DFT results

[r2SCAN meta-GGA] AgCu in Cmmm, (001) surface, 9.6 Å film: mean NN distance = 2.548 Å, film thickness measured between the outermost atomic centers = 8.459 Å, smallest interatomic separation = 2.372 Å
[r2SCAN meta-GGA] ordered In0.75Al0.25N in Pc, no. 7, substitutional P impurity at the N site (P_{N}) (site 4 of 4), 1 of 16 replaced: calculated maximum bandgap in the neighbourhood of the Fermi energy = 0.649 eV, calculated HOMO-LUMO gap = 0.649 eV
[DFT (PBEsol)] (100)-oriented MgAuZn2 surface in I4/mmm, no. 139, 10.1-Å-thick slab: workfunction = 4.2 eV
[HSE06+D3(BJ)] HfPtS4 in C2/m, no. 12, 2D sheet, 2-layer stack: calculated bandgap = 2.0 eV